DFT results

Formula  Space group  Case  measured  Method  Calculated band gap [eV]
K2MgCdAs2  P-4m2  -  -  HSE06  1.28
ordered Ta1.5Nb0.5TiC3  P3m1, no. 156  -  -  HISS  0.00
ZnGeSe3  R-3  -  -  HSE06  0.70
MgBeH2F2  C2  -  -  r2SCAN  6.08
FeCoAl2  Fm-3m, no. 225  at 10 gigapascals  -  HSE06  0.00
In3N2  C2/m, no. 12  -  -  HSE06+D3(BJ)  0.00
Ba2MoO4  I4/mmm  -  -  sX-LDA  0.00
Rb2LiSbCl6  Fm-3m, no. 225  -  -  GW (G0W0@r²SCAN)  4.87
WC-type RuB  -  (10-10)-plane biaxial strain: -1%  -  r2SCAN  0.00
Ca2Nb2O7  Cmc21, no. 36  with the lattice vectors of Sr2Nb2O7  unstrained Ca2Nb2O7 (phase not stated): band gap 4.3 eV (powder)  BEEF-vdW  2.97
Al2Se2Te  I41md  -4.5% uniaxial strain along [100], other dimensions held  -  WC  2.27
Na2HgSiS3Se  Cm, no. 8  -  -  PBEsol+D3  1.23